DFT results

[r2SCAN molecular dynamics] (0001) facet of a graphite crystal, one impact of a neutral 14 eV Ar atom, 45° off normal, 0 K slab, initial line of flight 1.47 and 0.92 Å from two C atoms of the top layer, depth z positive into the slab from the outermost host atom (remark: one trajectory, not a mean): nearest-neighbor distance of the projectile at t = 58.3 fs = 2.47 angstrom, nearest-neighbor distance of the projectile at t = 70.5 fs = 2.88 angstrom, nearest-neighbor distance of the projectile at t = 82.5 fs = 3.17 angstrom, nearest-neighbor distance of the projectile at t = 94.5 fs = 3.42 angstrom, nearest-neighbor distance of the projectile at t = 106.4 fs = 3.68 angstrom
[r2SCAN molecular dynamics] Si(100)-(2×1), with one Br on each dimer atom, one impact of a neutral 25 eV Ar atom, incident along the normal, aimed at a point 0.1 Å from the highest Si atom, on a line that passes 0.77 Å from Br 2.1 Å above the top and 0.10 Å from Si at the top, slab at 0 K, depths below the host's highest atom, negative above it (remark: one trajectory, not a mean): nearest-neighbor distance of the projectile at t = 1.2 fs = 3.85 angstrom, nearest-neighbor distance of the projectile at t = 7.1 fs = 3.22 angstrom, nearest-neighbor distance of the projectile at t = 13 fs = 2.60 angstrom, nearest-neighbor distance of the projectile at t = 19.2 fs = 2.01 angstrom, nearest-neighbor distance of the projectile at t = 26.9 fs = 1.66 angstrom, nearest-neighbor distance of the projectile at t = 28.7 fs = 1.69 angstrom
[r2SCAN molecular dynamics] clean (111)-oriented platinum surface, one impact of a neutral 6.8 eV Xe atom, 45° off normal, 0 K slab, initial line of flight 1.37 and 0.74 Å from two Pt atoms of the top layer, depth z positive into the slab from the outermost host atom (remark: one trajectory, not a mean): nearest-neighbor distance of the projectile at t = 113.1 fs = 2.16 angstrom, nearest-neighbor distance of the projectile at t = 136.5 fs = 2.45 angstrom, nearest-neighbor distance of the projectile at t = 191 fs = 2.97 angstrom, nearest-neighbor distance of the projectile at t = 243.1 fs = 3.39 angstrom, nearest-neighbor distance of the projectile at t = 295.3 fs = 4.13 angstrom, nearest-neighbor distance of the projectile at t = 347.7 fs = 4.57 angstrom
[r2SCAN molecular dynamics] clean (100)-oriented tungsten surface, one impact of a neutral 15 eV He atom, incident at 90° to the surface plane, undeflected path 0.55 and 1.49 Å from W atoms at the top and 1.5 Å below it, respectively, target temperature 0 K, depth increasing inward from the highest host atom (remark: one trajectory, not a mean): nearest-neighbor distance of the projectile at t = 0.5 fs = 3.52 angstrom, nearest-neighbor distance of the projectile at t = 2.9 fs = 2.88 angstrom, nearest-neighbor distance of the projectile at t = 5.3 fs = 2.24 angstrom, nearest-neighbor distance of the projectile at t = 7.8 fs = 1.62 angstrom, nearest-neighbor distance of the projectile at t = 11 fs = 1.14 angstrom, nearest-neighbor distance of the projectile at t = 11.5 fs = 1.17 angstrom
[r2SCAN molecular dynamics] clean monoclinic HfO2(-111) surface, one impact of a neutral 50 eV Ne atom, incident along the normal, aimed at a point 0.1 Å from the highest Hf atom, on a line that passes 1.69 Å from O at the top and 0.10 Å from Hf 0.9 Å below the top, slab at 0 K, depths below the host's highest atom, negative above it (remark: the pseudopotentials make the closest collision's repulsion too high; one trajectory, not a mean): nearest-neighbor distance of the projectile at t = 0.6 fs = 3.46 angstrom, nearest-neighbor distance of the projectile at t = 3.6 fs = 2.91 angstrom, nearest-neighbor distance of the projectile at t = 6.5 fs = 2.41 angstrom, nearest-neighbor distance of the projectile at t = 9.5 fs = 1.97 angstrom, nearest-neighbor distance of the projectile at t = 12.7 fs = 1.34 angstrom, nearest-neighbor distance of the projectile at t = 14.7 fs = 1.15 angstrom
[r2SCAN molecular dynamics] clean (110)-oriented molybdenum surface, one impact of a neutral 25 eV H atom, normal incidence, aimed 0.1 Å from the topmost Mo atom, impact parameters 0.10 Å to top-layer Mo and 1.47 Å to Mo lying 2.1 Å below the top, slab temperature 0 K, depth measured from the topmost host atom (negative above it) (remark: one trajectory, not a mean; leaves out the loss to the electrons, which may be larger): nearest-neighbor distance of the projectile at t = 5.2 fs = 1.87 angstrom, nearest-neighbor distance of the projectile at t = 6.1 fs = 2.51 angstrom
[r2SCAN molecular dynamics] rearranged form of amorphous SiO2 with F, one impact of a neutral 25 eV Ar atom, incident along the normal, on a line that passes 0.81 Å from F at the top and 1.47 Å from Si 1.3 Å below the top, slab at 0 K, depths below the host's highest atom, negative above it (remark: one trajectory, not a mean; a learned potential made the glass): nearest-neighbor distance of the projectile at t = 37.2 fs = 2.75 angstrom, nearest-neighbor distance of the projectile at t = 47.2 fs = 2.85 angstrom, nearest-neighbor distance of the projectile at t = 98.4 fs = 2.00 angstrom, nearest-neighbor distance of the projectile at t = 235.2 fs = 2.54 angstrom, nearest-neighbor distance of the projectile at t = 352 fs = 2.50 angstrom, nearest-neighbor distance of the projectile at t = 522.2 fs = 3.55 angstrom